We ran PET-OMat-S (machine-learned potential) on cubic Mo₆NiRh [Pm3̄, #200] and found that its B_0 is 240 GPa.
We ran r2SCAN on orthorhombic ordered Co₂WSi₁.₅Ge₀.₅ [Amm2, #38] and found that its B_0 is 231 GPa.
When monoclinic CdPb₄S₂SeTe₂ [C2/m, #12] is calculated with SevenNet-0 (machine-learned potential), the B_0 is 41 GPa.
We ran r2SCAN on BaSr3Pt4Te4 [C2/m] and found that its B_0 is 66 GPa.
When hexagonal Al₃Hf₂Ru [P6₃/mmc, #194] is calculated with PBEsol, the B_0 is 154 GPa.
When NbW2Pt2Si6 [Cm] is calculated with PBEsol, the B_0 is 204 GPa.
When Hf4ZrSc3Al12 [P1] is calculated with PET-OMat-S (machine-learned potential), the B_0 is 97 GPa.
When SnSi4CGe4 [P1] is calculated with PET-MAD-S 1.6 (machine-learned potential), the B_0 is 88 GPa.
We ran PBEsol on monoclinic Cl₂HgSSb₂Se [Cm, #8] and found that its B_0 is 19 GPa.
When K5AuP2 [R-3m] is calculated with PBEsol, the B_0 is 22 GPa.
When tetragonal AlAu₈ [I4/mmm, #139] is calculated with EAM (force field), the B_0 is 151 GPa.
When monoclinic Cr₅V₄ [C2/m, #12] is calculated with SevenNet-l3i5 (machine-learned potential), the B_0 is 237 GPa.
When monoclinic Au₆HgInMg₄ [P2/m, #10] is calculated with r2SCAN, the B_0 is 95 GPa.
When monoclinic ordered Al₀.₅Ga₀.₅P₀.₅Sb₀.₅ [Pm, #6] is calculated with PBEsol, the B_0 is 65 GPa.
We ran EAM (force field) on tetragonal FeNi₃Pt₄ [I4/mmm, #139] and found that its B_0 is 213 GPa.
We ran SevenNet-l3i5 (machine-learned potential) on La2GeS5 [Pbam] and found that its B_0 is 76 GPa.
We ran PBEsol on orthorhombic Si₁₀VW₄ [Fmmm, #69] and found that its B_0 is 223 GPa.
When AlN [P42/mnm] is calculated with PET-MAD-S 1.6 (machine-learned potential), the B_0 is 184 GPa. In experiments on AlN (wurtzite, P63mc), the bulk modulus is 210 GPa (300 K).
We ran PET-MAD-S 1.6 (machine-learned potential) on rhombohedral AuBiIn [R3̄m, #166] and found that its B_0 is 59 GPa.
When tetragonal ordered La₂Cu₃Zn₀.₅Cd₀.₅Sn₄ [I4̄2m, #121] is calculated with PET-MAD-S 1.6 (machine-learned potential), the B_0 is 80 GPa.
We ran PBEsol on BaZrO3 [I4/mcm] and found that its B_0 is 157 GPa.
When ZrTi2TaGe2 [P4mm] is calculated with PBEsol, the B_0 is 158 GPa.
We ran PBEsol on hexagonal As₃MgRh₆Si [P6̄m2, #187] and found that its B_0 is 204 GPa.
We ran MACE-MPA-0 (machine-learned potential) on tetragonal AuGa₂IrLa [P4/nmm, #129] and found that its B_0 is 92 GPa.
We ran PBEsol on TlAsTe2 [R3m] and found that its B_0 is 39 GPa.
We ran PBEsol on triclinic AsB₅BiP₂Sb [P1, #1] and found that its B_0 is 130 GPa.
When tetragonal Ir₄Zn₅ [I4/mmm, #139] is calculated with PBEsol, the B_0 is 205 GPa.
When MgAg2GeS4 [Pmn21] is calculated with MACE-MPA-0 (machine-learned potential), the B_0 is 51 GPa.
When K2SrCdBi2 [P-4m2] is calculated with PET-OMAD-S (machine-learned potential), the B_0 is 18 GPa.
We ran rVV10 on orthorhombic Br₂LuS₂Sc [Pmm2, #25] and found that its B_0 is 29 GPa.
We ran r2SCAN on Co4NiIn5 [P4/mmm] (remark: doubtful) and found that its B_0 is 129 GPa.
When tetragonal Co₂Rh [P4/nmm, #129] is calculated with SevenNet-l3i5 (machine-learned potential), the B_0 is 253 GPa.